Simulation summary

| Formula | Case | Theory | Remark | IR intensity per cell with the field normal to the surface [km/mol] |
|---|---|---|---|---|
| α-cristobalite SiO2(101) with a single-silanol density of 4.9 nm⁻² | band of the bend of OH bonded to Hf and Si (one mode per cell) at the reacting site after the step Hf-O-H* + SiMe3(NMe2) → Hf-O-SiMe3* + HNMe2 (earlier: HfCl4 binds at O-H and loses Cl as HCl, then H2O replaces the grafted group's Cl with OH, releasing HCl (three times)), simulation cell of 1.6 nm² | r²SCAN+rVV10 | not checked against measurements; the product may have lower forms | 22 |